Simulation summary

| Crystal | Space group | System | Theory | Remark | Result |
|---|---|---|---|---|---|
| CH2C(O)NC* dissociation into CH2CO* and CN* on Ni(111) | - | - | RPBE//rev-vdW-DF2 | - | activation energy from the adsorbed reactant 0.46 eV |
| neutral Si atom interacting with a neutral Kr atom in vacuum | - | lowest-energy electronic solution found, vs. two non-interacting atoms | scalar-relativistic r2SCAN | not checked against measurements | pair interaction energy at an interatomic distance of 1.1 Å 73.22 eV; pair interaction energy at an interatomic distance of 1.2 Å 50.17 eV; pair interaction energy at an interatomic distance of 1.3 Å 34.06 eV; pair interaction energy at an interatomic distance of 1.4 Å 23.00 eV; pair interaction energy at an interatomic distance of 1.5 Å 15.48 eV; pair interaction energy at an interatomic distance of 1.6 Å 10.41 eV |
| diamond-cubic germanium | No. 227 | substitutional Ta impurity, μ_tot(q = 0) = 1 μB, μ_tot(q = -1) = 2 μB | r2SCAN + one-dimensional multiphonon theory with HSE06 coupling | from an extrapolated curve; other routes probably dominate; such values missed their lab check badly, and real capture can be far faster | direct non-radiative multiphonon capture cross-section for holes at room temperature, defect initially in charge state -1 2.2e-20 cm² |
| F on O's site in amorphous InGaZnO4 (cooled at 270 K/ps) | - | at an O site originally bonded to Ga at 1.87 Å, Zn at 2.03 Å, Zn at 2.05 Å, In at 2.26 Å | HSE06 (relaxed in HSE06) | a learned potential made the glass; not checked against measurements; one site in one model; includes a lasting rearrangement of the glass | reaction energy for filling the oxygen vacancy with ½F2 (charge state 0 → +1, Fermi level at the CBM, negative if favorable) -4.41 eV; reaction energy for filling the oxygen vacancy with ½F2 (charge state +2 → +1, Fermi level at the CBM, negative if favorable) -3.96 eV |